{"compound": "rhombohedral zinc indium gallium oxide ZnInGaO4", "space_group": "R3m, no. 160", "system": "Er replacing Ga (ErGa), ordered structure, neutral defects at 1 × 10²⁰ cm⁻³, 300 K, RTA", "method": "r²SCAN + T-matrix and Boltzmann transport", "remark": "this method missed its lab check; the real, disordered material conducts heat much less well", "phonon mean free path ℓ at which the normalised accumulated κ is 50% [nm]": 200}